Calculated properties

CdSe in Fm-3m (-1% biaxial strain in the (001) plane) was studied in PBEsol, where its electronic DOS in a window of about ±0.2 eV centered on the Fermi energy equals 0.293 states/eV per atom, its Fermi velocity averaged over the Fermi surface equals 4.230 10⁵ m/s, its total energy per atom referenced to zero strain equals 1.808 meV per atom and its average in-plane stress (tensile positive) equals -1.398 GPa.
orthorhombic TaMo5 intermetallic in #65 was studied in PBEsol, where its electronic DOS in a window of about ±0.2 eV centered on the Fermi energy equals 0.503 states/eV per atom.
monoclinic Ag2Sn intermetallic in #15 was studied in LDA, where its electronic DOS in a window of about ±0.2 eV centered on the Fermi energy equals 0.296 states/eV per atom.
trigonal lanthanum zirconium copper antimonide LaZrCu2Sb2 in #164 (lattice fixed to that of LaZrPd2Sb2) was studied in r2SCAN+SOC, where its electronic DOS in a window of about ±0.2 eV centered on the Fermi energy equals 0.483 states/eV per atom.
Within MS2, orthorhombic titanium tantalum carbide TiTa2C3 in #71 (lattice fixed to that of HfTa2C3) is found to have an electronic DOS in a window of about ±0.2 eV centered on the Fermi energy of 0.314 states/eV per atom.
Within r2SCAN, monoclinic AlIn2Se2S2 in #12 is found to have an electronic DOS in a window of about ±0.2 eV centered on the Fermi energy of 0.220 states/eV per atom.
Within r2SCAN+rVV10, Nb5Cr in Cmmm (at 5 GPa) is found to have an electronic DOS in a window of about ±0.2 eV centered on the Fermi energy of 1.174 states/eV per atom.
Experiment gives Mn3Ga (D0_22, I4/mmm) an ordered moment of 3.29 μB (for Mn, 2b site, total magnitude, tilted 21 deg from c-axis, neutron diffraction). Within PBEsol+SOC, Mn3Ga in Fm-3m is found to have an electronic DOS in a window of about ±0.2 eV centered on the Fermi energy of 1.226 states/eV per atom, a largest on-site spin moment of 3.483 μB and a maximum on-site orbital magnetic moment (absolute value) of 0.018 μB.
Within SCAN, trigonal HfV3C2N2 in #156 (lattice fixed to that of HfTa3C2N2) is found to have an electronic DOS in a window of about ±0.2 eV centered on the Fermi energy of 0.472 states/eV per atom, a spin polarization around the Fermi energy of 34.62 % and a largest on-site spin moment of 1.308 μB.
hcp Ag (+1.5% shear deformation between [11-20] and [0001]) was studied in HSE06, where its electronic DOS in a window of about ±0.2 eV centered on the Fermi energy equals 0.251 states/eV per atom, its Fermi velocity averaged over the Fermi surface equals 14.53 10⁵ m/s, its total energy per atom referenced to zero strain equals 0.057 meV per atom and its τ_shear equals 0.231 GPa.
Within optB88-vdW, cubic TiNbVW intermetallic in #216 (-0.75% equibiaxial strain in (001)) is found to have an electronic DOS in a window of about ±0.2 eV centered on the Fermi energy of 1.682 states/eV per atom, a Fermi velocity averaged over the Fermi surface of 3.796 10⁵ m/s, a total energy per atom referenced to zero strain of 1.367 meV per atom and an average in-plane stress (tensile positive) of -2.052 GPa.
Pb2Ge3C in Cm (at 6 GPa) was studied in LDA, where its electronic DOS in a window of about ±0.2 eV centered on the Fermi energy equals 0.119 states/eV per atom.